Simulation summary

Task: estimate the DFT-r2SCAN result for CsRbMg$_{2}$Br$_{3}$I$_{3}$ in P$\bar{6}$m2, hexagonal (remark: doubtful: it includes the strain energy of another functional's geometry).
Answer: energy of mixing ΔE$_{mix}$ (reference states: Cs$_{2}$Mg$_{2}$Br$_{3}$I$_{3}$ and Rb$_{2}$Mg$_{2}$Br$_{3}$I$_{3}$, both in space group P$\bar{6}$m2) 1.270 meV/atom